## GeSSb2Te3, sheet
r2SCAN results
remark: doubtful
ionization potential: 4.58 eV

## CdSc2Se4, sheet, two layers, parallel, Se over a deeper Se
PBE+D3(BJ) results
lattice constant a: 4.148 Å
mean distance to the nearest neighbour: 2.554 Å
height between the outermost atoms: 22.97 Å
spacing of the two layers' centres: 13.06 Å